{"formula": "monoclinic ZrO₂", "case": "Ta incorporated on the Zr sublattice, charge 0, spin 1/2, about C1 symmetry, nucleus: Zr with 7 O at 2.06 to 2.27 Å, 3.47 Å from the atom with the most spin", "xc": "r2SCAN on HSE06 geometries", "remark": "hardly checked against measurements for such a metal; the isotropic part is numerically unsure by about 3 MHz; the isotropic part lacks core polarization; in a test radical the isotropic part was over 25% off the all-electron value", "isotropic ⁹¹Zr hyperfine coupling a [MHz]": -2.83}
{"formula": "HfZrO₄", "sg": "Pc, #7", "case": "Sr incorporated on the Hf sublattice paired with the O vacancy, polar orthorhombic phase, Hf and Zr in alternate (001) planes, charge +1, spin 1/2, on the O site with 2 Hf and 1 Zr at a mean 2.11 Å, about C1 symmetry, nucleus: Zr with 7 O at 2.07 to 2.26 Å, 2.07 Å from the atom with the most spin", "xc": "r2SCAN on HSE06 geometries", "remark": "this charge is never the stable one; the isotropic part is numerically unsure by about 3 MHz; the isotropic part lacks core polarization; in a test radical the isotropic part was over 25% off the all-electron value", "isotropic ⁹¹Zr hyperfine coupling a [MHz]": 6.19}